First-principles data

The (Pt<sub>Si</sub> + C<sub>i</sub>) complex in silicon (Si) (charge -1, spin 1/2, about Cs symmetry, nucleus: Si with 1 C at 1.81 Å and 3 Si at 2.34 to 2.42 Å, 1.81 Å from the atom with the most spin) was studied in PBEsol on HSE06 geometries (remark: another electronic state than HSE06's), where its net unpaired spin inside the atomic Voronoi polyhedron equals 0.006 electrons. ZrO<sub>2</sub>:Ce (Pca2₁, Ce on 6.25% of cation sites) (film orientation (001), biaxial strain -2%, one Zr<sub>30</sub>Ce<sub>2</sub>O<sub>64</sub> SQS, switching path: uniform, via tetragonal) was studied in DFT-LDA (remark: not checked against measurements), where its barrier height for polarization switching equals 25.2 meV per formula unit, its end-point energy difference of the switching path (final minus initial) at fixed dopant arrangement equals 2.7 meV per formula unit and its half of the polarisation reversal 2P_s along the c-axis equals 57.9 μC/cm². The reaction O-H* + Hf(OtBu)4 → O-Hf(OtBu)3* + tBuOH (Hf(OtBu)4 = tetrakis(tert-butoxo)hafnium) on OH-terminated amorphous Al<sub>2</sub>O<sub>3</sub> (7.2 OH nm⁻²) (in-plane cell area 2.22 nm²) was studied in optB88-vdW//r2SCAN+rVV10 (remark: r2SCAN+rVV10 missed its lab check on barriers; an approximate top, which may be no true saddle; one patch of a glass that a learned potential made; other bonds change too; the slab has a lower form), where its transition-state level, with the zero of energy at the separated reactants equals -2.09 eV. the gas-phase electron-impact dissociative ionization e + AlCl₂(SH) → AlCl(SH)⁺ + Cl + 2e was studied in PBE0-D3(BJ)//ωB97X-D3(BJ) (remark: not checked against measurements), where its minimum energy thermochemically required for the reaction at 0 K equals 12.41 eV. the reaction [NbO(OH)₃(H₂O)₂] + NH₂OH ⇌ [NbO(NH₂OH)(OH)₃(H₂O)] + H₂O in aqueous solution (ligand, in any protonation state: hydroxylamine) was studied in DLPNO-CCSD(T)/CBS//B3LYP-D4 plus ωB97M-V/SMD solvation with no outer waters (remark: not checked against measurements, and ωB97M-V/SMD's mean absolute error on binding constants is 8.1 log units), where its log_10 K (25 °C) equals 2.7. An O atom (bonded to 1 In and 2 Ga at 1.86 to 2.09 Å) in amorphous In-Ga-Zn oxide (In:Ga:Zn = 5:1:3) (defect-free, quenched sample 4) was studied in HSE06 on r2SCAN geometries (remark: such values missed their lab check; a learned potential made the glass), where its electric quadrupole coupling constant C_Q of the O-17 nucleus equals 6.68 MHz. gaseous ReH3 (name: rhenium trihydride) was studied in ωB97M-V//ωB97X-D3(BJ) (remark: not checked against measurements; the ion may have a lower form), where its anion vertical electron detachment energy (VEDE) equals 1.50 eV. An O atom (bonded to 1 In and 2 Ga; 2.91 Å from the defect) at an O vacancy (charge +2; the missing O was bonded to 2 In and 1 Ga; nearest metals In at 2.3 Å, Ga at 2.9 Å, In at 3.0 Å, Ga at 3.7 Å and Ga at 3.8 Å) in InGaZnO<sub>4</sub> in the amorphous phase was studied in r²SCAN (remark: not checked against measurements; a learned potential made the glass; without the cell's charged background, about 0.2 eV higher per unit of positive charge; with the core hole its sign may differ), where its O 1s binding energy shift in the initial-state approximation, relative to the O mean in the pristine film equals 0.14 eV and its initial-state chemical shift of the O 1s XPS binding energy from the same atom's defect-free value equals 0.14 eV.